Simulation summary

With r2SCAN, we obtain for tetragonal ordered Hf$_{2.5}$Zr$_{0.5}$Co$_{2}$ (No. 123) a calculated band gap E$_{g}$ of 0.00 eV.

With r2SCAN, we obtain for the V$_{\mathrm{Pt}}^{×}$ defect (4-fold site) in orthorhombic La$_{3}$Pt$_{4}$Ge$_{2}$Si$_{2}$ (No. 71) (33-atom cell, from the pure elements) a defect formation energy of 1.96 eV.